r²SCAN gives the B2 zirconium cobalt (100) surface in Pm-3m (terminated by half a plane of Zr over Co) a sphere-integrated magnetic moment of the topmost cobalt atoms of 1.20 Bohr magnetons.
r²SCAN predicts that the ScCoP (101) surface in Pnma (terminated by ScP over Sc) has a surface energy of 1.60 J m⁻².
HSE gives the SrMgGe (101) surface in Pnma (terminated by SrGe over Sr, from the bulk band edges) an electron affinity χ of 2.21 eV.
r2SCAN+rVV10 with HSE06 band edges predicts that a vacant Mo site in Mo2Se3S in P3m1 (site 1b at 1/3 2/3 0.49) has a (+/0) donor level above the valence band of 0.15 eV, a (+/0) donor level below the conduction band of 1.07 eV, a (0/-) acceptor level above the valence band of 0.53 eV, a (0/-) acceptor level below the conduction band of 0.68 eV, a (-/2-) double acceptor level above the valence band of 1.02 eV and a (-/2-) double acceptor level below the conduction band of 0.20 eV.
r²SCAN gives the (001) surface of La2MgGa7 in P-4m2 (ending in half a plane of Ga over La and, on the other side, ending in half a plane of Ga over MgGa) a surface energy averaged over both terminations of 1.03 J m⁻² and a directionally averaged mean tensile surface stress f of 1.2 N/m.
r2SCAN+rVV10 predicts that the Ba2LaAlSe5 (100) surface in Cmc21 (terminated by Ba2LaAlSe5 over Ba2LaAlSe5) has an outward relaxation of surface Ba atoms relative to the slab center of -0.22 Å, an outward relaxation of surface La atoms relative to the slab center of -0.09 Å and an outward relaxation of surface Al atoms relative to the slab center of -0.56 Å.
r²SCAN gives the Magnéli phase V5O9 (001) surface (terminated by O over O and 2 V) a work function φ of 4.74 eV.
r²SCAN gives magnesium dissolved at low concentration in Ca2RhCu3 in R-3m (remark: it replaces Ca) a solution energy E_sol at solute saturation of 0.06 eV and a solute-induced volume change of -7.3 Å³ per solute atom.
r²SCAN gives the (10-17) surface of calcite-type ScBO3 in R-3c (ending in half a plane of ScO2 over BO, from the bulk band edges) an electron affinity χ of 2.61 eV.
r²SCAN gives a chemically disordered alloy of Si0.633Tc0.367C in F-43m a mixing energy per atom (ΔE_mix) of 240.1 meV per atom, a mixing enthalpy interaction parameter of 2.068 eV per shared site, a net magnetic spin moment μ_spin of 0.03 μB per atom, a ρ_calc of 4.92 g/cm^3 and a V/V_Vegard − 1 of 0.9 %.
r2SCAN+rVV10 predicts that the (10-11) surface of BaCa2P2 in P-3m1 (ending in Ca over P, from the bulk band edges) has an electron affinity χ of 1.74 eV.
r²SCAN gives wurtzite-stannite Cu2CdGeS4 in Pmn21 a minimum Ge–S interatomic distance of 2.24 Å, a minimum Cu–S interatomic distance of 2.29 Å and a minimum Cd–S interatomic distance of 2.54 Å.
r²SCAN gives the Ho2Au2Sn (001) surface in P42/mnm (terminated by 2 Ho over Au) a work function φ of 3.13 eV.
r2SCAN with HSE06 band edges predicts that Se on the Zn site in Zn4Se3S in P-43m (remark: further charges may be stable) has an unpaired-electron count n_unp at a net charge of +2 of 0.00, an unpaired-electron count n_unp at a net charge of +1 of 1, an unpaired-electron count n_unp at a net charge of 0 of 0.00 and an unpaired-electron count n_unp at a net charge of -2 of 0.00.
r2SCAN+rVV10 with HSE06 band edges predicts that a substitutional Nd impurity at the Ga site in Ga4SbAs3 in P-43m (in the growth that favours it most) has a ΔH_f (E_F = E_VBM + E_g/2) of 2.33 eV.
r2SCAN with HSE06 band edges predicts that B on Si's site in 27R-SiC in R3m (site 3a at 0 0 0.44, in the growth that favours it most) (remark: further charges may be stable) has an E_form at the VBM (q = 0) of 2.43 eV and an E_form at the VBM (q = -1) of 2.97 eV.
r²SCAN gives the Ca2PtRhO6 (001) surface in C2/m (terminated by CaO over O, from the bulk band edges) an ionization potential (IP) of 3.67 eV.
HSE gives Ba vacancy in BaPd(SO4)2 in C2/m (remark: further charges may be stable) a (-/2-) double acceptor level above the valence band of 1.40 eV and a (-/2-) double acceptor level below the conduction band of 1.93 eV.
r2SCAN with HSE06 band edges gives a substitutional Al impurity at the Zr site in zirconium(IV) nitride (Zr3N4) in Pnma (site 4c at 0.07 0.25 0.12, in equilibrium with the phases into which the crystal would decompose) an E_form at the VBM (q = +3) of 1.71 eV, an E_form at the VBM (q = +2) of 2.33 eV, an E_form at the VBM (q = +1) of 3.32 eV and an E_form at the VBM (q = -1) of 3.17 eV.
HSE gives the B1 strontium oxide (210) surface (terminated by half a plane of SrO over SrO, from the bulk band edges) an ionization potential (IP) of 4.52 eV.
r²SCAN predicts that SmScHgTl in F-43m has a formation enthalpy of -0.47 eV/atom.
HSE predicts that the complex formed by a vacant La site and a substitutional F impurity at the O site in hexagonal lanthana in P-3m1 (remark: the host may rearrange around F_O–v_La(0); F_O–v_La can rearrange into a lower defect; the host may rearrange around v_La(-1)) has an E_bind ((F_O–Va_La)× from F_O• + Va_La′, positive means attraction) of 0.41 eV.
HSE predicts that the (010) surface of NaMnF4 in P21/c (ending in F over F and NaMn, from the bulk band edges) has an ionization potential (IP) of 8.80 eV.
r2SCAN with HSE06 band edges predicts that a vacant As site in Sr2Zn2As3 in C2/m (site 4i at 0.43 0 0.38) has a zero-phonon line (ZPL) for hole capture at q = 0 of 0.48 eV and a Franck-Condon shift d_FC for capture of a hole by a center of charge 0 of 0.46 eV.